Calculated properties

| compound | system | functional | Hirshfeld charge on the Ti atom [e] | Hirshfeld charge on each trifluoromethyl ligand [e] |
|---|---|---|---|---|
| gaseous Ti(CF3)4 | name: tetrakis(trifluoromethyl)titanium | ωB97X-D3(BJ) | 0.48 | -0.12 |